First-principles data

1. C5H13Cl3N2Zn (P21): HSE06+D3 shortest N–neighbor distance in the first coordination shell 1.024 Å, longest N bond length in the first coordination shell 1.035 Å